Simulation summary

* Al2 S1 Se3 Zn1 (Cm): LDA+U mixing energy relative to ZnAl$_2$Se$_4$ and ZnAl$_2$S$_4$ in the P$\bar{4}$2m structure 5.582 meV atom⁻¹